Simulation summary

crystal	case	theory	remark	result
a 2-atom In cluster on bare C54-TiSi2(001)	lowest flat-lying form	r2SCAN+rVV10	the thin slab distorts; the surface is metastable, as it has a lower form	shortest In-In distance within the cluster 2.97 Å; shortest distance to a surface Si atom 2.68 Å; net Bader charge on the cluster 0.03 e; net Hirshfeld spin moment on the cluster 0.0 μB; adhesion energy against the free cluster frozen in this shape (positive if bound) 4.21 eV
a 2-atom In cluster on Rh(111)	lowest flat-lying form	DFT-PBEsol	-	shortest In-In distance within the cluster 3.22 Å; shortest distance to a surface Rh atom 2.70 Å; net Bader charge on the cluster 0.83 e; net Hirshfeld spin moment on the cluster 0.0 μB; adhesion energy against the free cluster frozen in this shape (positive if bound) 6.00 eV